Ca2B6O11 (010) surface (P21/c), terminated by O over Ca, O and BO, from the bulk band edges by DFT-HSE06 -> valence band maximum below the vacuum level 7.66 eV
zirconium vanadium oxide (ZrVO4) (P2/c), (001) surface, terminated by O over O and ZrV, from the bulk band edges by r²SCAN+U -> valence band maximum below the vacuum level 6.31 eV
BaZn(CO3)2 (10-14) surface (R-3), terminated by O over O and CO, from the bulk band edges by DFT-HSE06 -> valence band maximum below the vacuum level 7.26 eV
anti-K2NiF4-type Ca4As2O (001) surface, terminated by Ca over As, from the bulk band edges by DFT-r2SCAN -> valence band maximum below the vacuum level 3.74 eV
VSiO(PO4)2 (100) surface (P4/ncc), terminated by a half-occupied layer of O over P, a half-occupied layer of O, O, O, VSiO, O, O, 2 O, P, P, 2 O and O, from the bulk band edges by DFT-HSE06 -> valence band maximum below the vacuum level 10.06 eV
In6TeO12 (10-11) surface (R-3), terminated by InO2 over In, from the bulk band edges by DFT-HSE06 -> valence band maximum below the vacuum level 8.05 eV
MgZn2N2 (P-3m1), (0001) surface, ending in Zn over N, from the bulk band edges by DFT-r2SCAN -> valence band maximum below the vacuum level 3.70 eV
Sr2NbMoO6 (C2/m), (100) surface, ending in 2 O over NbMo, from the bulk band edges by DFT-HSE06 -> valence band maximum below the vacuum level 3.96 eV
magnesium mercury sulfide (MgHg4S5) (P3m1), (10-10) surface, terminated by Mg2Hg3S5 over Hg5S5, from the bulk band edges by DFT-HSE06 -> valence band maximum below the vacuum level 6.07 eV
Zn2TeSe (102) surface (I-42d), terminated by Zn over Zn2Te2Se2, from the bulk band edges by r²SCAN+rVV10 -> valence band maximum below the vacuum level 5.61 eV
calcium ferrite-type MgAl2O4 (001) surface, terminated by O over O and Mg, from the bulk band edges by DFT-r2SCAN -> valence band maximum below the vacuum level 7.68 eV
barium scandium oxide (Ba3Sc4O9) (R-3m), (01-12) surface, terminated by BaO over O, from the bulk band edges by DFT-HSE06 -> valence band maximum below the vacuum level 4.90 eV
CuInSiS4 (100) surface (I-4), terminated by a half-occupied layer of S over S, from the bulk band edges by DFT-HSE06 -> valence band maximum below the vacuum level 7.17 eV
NaLa6OsI12 (R-3), (11-20) surface, ending in I over I, from the bulk band edges by r²SCAN+rVV10 -> valence band maximum below the vacuum level 4.64 eV
Rb3Cr(OH)6 (11-20) surface (R-3c), terminated by 2 Rb over 2 O, from the bulk band edges by DFT-HSE06 -> valence band maximum below the vacuum level 4.55 eV
BiCd2O2(AsO4) (Cmc21), (010) surface, terminated by 2 O over OAs, from the bulk band edges by DFT-r2SCAN -> valence band maximum below the vacuum level 7.16 eV
gallium aluminum nitride (GaAlN2) (I-42d), (110) surface, terminated by GaAlN2 over GaAlN2, from the bulk band edges by DFT-r2SCAN -> valence band maximum below the vacuum level 6.23 eV
nickel manganese scandium oxide (NiMnSc2O6) (P21/c), (001) surface, terminated by a half-occupied layer of Sc2O2 over O, from the bulk band edges by r²SCAN+U -> valence band maximum below the vacuum level 4.97 eV
Sc3AlO6 (R-3), (10-11) surface, ending in half a plane of Sc over O and O, from the bulk band edges by DFT-HSE06 -> valence band maximum below the vacuum level 6.71 eV
C7H6NNaO3S2 (001) surface (P212121), terminated by H over CH, from the bulk band edges by r²SCAN+rVV10 -> valence band maximum below the vacuum level 5.20 eV
calcium manganese nitride (Ca6MnN5) (P63/mcm), (10-12) surface, terminated by Ca over N, from the bulk band edges by DFT-HSE06 -> valence band maximum below the vacuum level 2.94 eV
bismuth indium telluride (BiIn2Te4) (P4/nnc), (101) surface, terminated by a half-occupied layer of Te over a half-occupied layer of In, a half-occupied layer of Te and Te, from the bulk band edges by DFT-HSE06 -> valence band maximum below the vacuum level 5.66 eV
AgAs3O8 (C2/m), (001) surface, ending in half a plane of Ag over O, from the bulk band edges by DFT-r2SCAN -> valence band maximum below the vacuum level 6.00 eV
magnesium gold fluoride (MgAu2F8) (P21/c), (001) surface, terminated by F over F and Au, from the bulk band edges by DFT-r2SCAN -> valence band maximum below the vacuum level 9.96 eV